Simulation summary

BeB2C2 (space group Pmc2_1) was studied in DFT (r2SCAN), where its volume equals 7.9 Å³ per atom. Within DFT (r2SCAN), YFeIr (space group Cmcm) is found to have a net moment of 0.00 μB per atom. AuScTe3 (space group P2/m) was studied in r²SCAN+rVV10, where its net moment equals 0.00 μB per atom. Within r²SCAN+U+rVV10, FeTcF7 (space group C222_1) is found to have a largest atomic moment of 4.06 μB, a magnetisation of 0.00 T and a lead of parallel spins over the best other order of -82.5 meV per magnetic atom. La2SiO4 (space group P21) was studied in DFT (r2SCAN), where its volume equals 16.6 Å³ per atom. Within r²SCAN+rVV10, Cu2HgBeO5 (space group P2) is found to have an energy of formation of -1.03 eV per atom. NaFeAlH6 (space group P312) was studied in DFT (r2SCAN), where its shear modulus equals 28 GPa and its Young's modulus equals 72 GPa. BaPbZr2O6 (space group Imm2) was studied in AFQMC on cohesion (against r²SCAN), where its correction by AFQMC to the cohesive energy equals 0.11 eV per atom. Within r²SCAN+rVV10, the (100) surface of SnSiSe3 (space group Ibam) is found to have a surface energy of 0.11 J/m². V3O7 (space group P2_1/m) was studied in r²SCAN+U+rVV10, where its bulk modulus equals 44 GPa. Ti2TaS5 (space group Aem2) was studied in r²SCAN+rVV10, where its density equals 5.02 g/cm³, its energy above competing phases equals 9 meV/atom, its cohesive energy equals 5.70 eV/atom and its states at Fermi level equals 0.40 per eV per atom. ZnSi3P2 (space group C2) was studied in LAK, where its energy of formation equals -0.28 eV per atom.